{"formula": "Ir(111), with a quarter layer of O in fcc hollows (2×2)", "case": "surface Ir atom (bonded to 9 Ir, and to Br and Ti of the adsorbate; 1.2 Å below the adsorbate-free surface's top heavy atom) beside intact adsorbed TiBr4, coverage 0.98 per nm²", "xc": "PBEsol ΔSCF on r²SCAN+rVV10 geometries", "remark": "its lab check passed, but had no case like this; at best metastable, as a reacted form is lower; a bond of the surface opens", "Ir 4f7/2 binding energy (referenced to the Fermi level, calibrated to one measured line) [eV]": 60.54, "Ir 4f7/2 BE shift from the substrate signal [eV]": -0.27}